DFT results

Ag2Au3Ga2 [C2/m, monoclinic] was studied in DFT-r2SCAN, where its shortest Au–Ga bond length equals 2.55 Å and its shortest Ag–Ga bond length equals 2.82 Å. Within r2SCAN+U, CsHgNiF6 [Imma, orthorhombic] is found to have an electron effective mass along [001] of 1.7 m₀ and an electron effective mass m_e* along the a direction of 3.2 m₀. Mn5SnBr12 [C2/m] was studied in r2SCAN+U+rVV10, where its effective mass of holes at 5° to the a-axis equals 2.8 m₀, its hole mass along the b-axis equals 2.9 m₀ and its effective hole mass along a direction tilted 5° from the normal to the a–b plane equals 13 m₀. Within DFT-r2SCAN, LaPd2Si3 [I4/mmm, tetragonal] is found to have an avg. Bader vol. (La) of 20.5 Å3, an avg. Bader vol. (Pd) of 19.8 Å3 and an avg. Bader vol. (Si) of 16.8 Å3.